gas-phase ion-pair formation e⁻ + BCl2(dmp) → BCl(dmp)⁺ + Cl⁻ + e⁻, dmp: 3-dimethylaminopropyl by CCSD(T)//ωB97X-D3(BJ) (remark: not checked against measurements) => thermodynamic threshold (T = 0 K) 6.16 eV
the gas-phase dissociative ionization e⁻ + NbCl5(OMe2) → NbCl5 + Me2O⁺ + 2 e⁻ by r²SCAN-D4//ωB97X-D3(BJ) (remark: not checked against measurements) => thermodynamic threshold (T = 0 K) 10.18 eV
gas-phase dissociative electron attachment e⁻ + SeCl(NHtBu) → Se(NHtBu) + Cl⁻ by PBE0-D3(BJ)//ωB97X-D3(BJ) (remark: not checked against measurements) => thermodynamic threshold (T = 0 K) -0.93 eV
the gas-phase dissociative ionization e⁻ + BMe2(OPh) → BMe(OPh) + CH3⁺ + 2 e⁻ by CCSD(T)//ωB97X-D3(BJ) (remark: not checked against measurements) => thermodynamic threshold (T = 0 K) 14.24 eV
gas-phase dissociative ionization e⁻ + SnCl2(OEt) → SnCl(OEt)⁺ + Cl + 2 e⁻ by CCSD(T)//ωB97X-D3(BJ) (remark: not checked against measurements) => thermodynamic threshold (T = 0 K) 11.10 eV
gas-phase dissociative ionization e⁻ + HiPr-fmd → (CH3)2CHNCHNH⁺ (rearranged) + iPr + 2 e⁻, parent molecule: N,N'-diisopropylformamidine by CCSD(T)//ωB97X-D3(BJ) => thermodynamic threshold (T = 0 K) 9.28 eV
gas-phase reaction e + PCl₂(NiPr₂) → PCl(NiPr₂) + Cl⁺ + 2e by PBE0-D3(BJ)//ωB97X-D3(BJ) (remark: not checked against measurements) => thermodynamic threshold (T = 0 K) 16.46 eV
gas-phase dipolar dissociation e⁻ + Cr(CO)₅(NH₃) → Cr(CO)₄(NH₃)⁻ + CO⁺ + e⁻ by PBE0-D3(BJ)//ωB97X-D3(BJ) (remark: not checked against measurements) => thermodynamic threshold (T = 0 K) 14.41 eV
gas-phase dissociative ionization e⁻ + Zr(MeCp)(OMe) → Zr(MeCp)⁺ + OCH3 + 2 e⁻ by CCSD(T)//ωB97X-D3(BJ) (remark: not checked against measurements) => thermodynamic threshold (T = 0 K) 10.72 eV
the gas-phase dissociative ionization e⁻ + Mo(CO)5(py) → Mo(CO)5 + pyridine⁺ + 2 e⁻, py: pyridine by r²SCAN-D4//ωB97X-D3(BJ) (remark: not checked against measurements) => thermodynamic threshold (T = 0 K) 10.26 eV
gas-phase ion-pair formation e⁻ + ZnMePh → ZnMe⁺ + Ph⁻ + e⁻ by CCSD(T)//ωB97X-D3(BJ) (remark: not checked against measurements) => thermodynamic threshold (T = 0 K) 9.88 eV
gas-phase dissociative electron attachment e⁻ + AcOnBu → CH3C(O)OCH2⁻ + nPr, parent molecule: butyl acetate by CCSD(T)//ωB97X-D3(BJ) (remark: not checked against measurements) => thermodynamic threshold (T = 0 K) 3.24 eV